Ti<sub>2</sub>Ta<sub>2</sub>Ge<sub>3</sub>Si<sub>5</sub> in C2, neutral Ti-site vacancy (next to 4 Ge, 6 Si and 4 Ta), 24-atom supercell; DFT (PBEsol); density of electronic states g(E) within roughly 0.4 eV on either side of the Fermi level: 0.315 states/eV per atom
Sc<sub>6</sub>Ga<sub>2</sub>N in Fm-3m; DFT-LDA; density of electronic states g(E) within roughly 0.4 eV on either side of the Fermi level: 0.863 states/eV per atom